| Compound | System | Functional | Remark | E_mix (reference: Bi₃SbTe₆ and Ga₃SbTe₆ sheets of the same type) [meV per atom] |
|---|---|---|---|---|
| GaBi₂SbTe₆ | 2D form | MACE-MPA-0+D3(BJ) (machine-learned potential) | doubtful: the cell and its end members may not have kept one structure | 18.98 |
| Ga₂BiSbTe₆ | 2D form | MACE-MPA-0+D3(BJ) (machine-learned potential) | doubtful: the cell and its end members may not have kept one structure | 36.23 |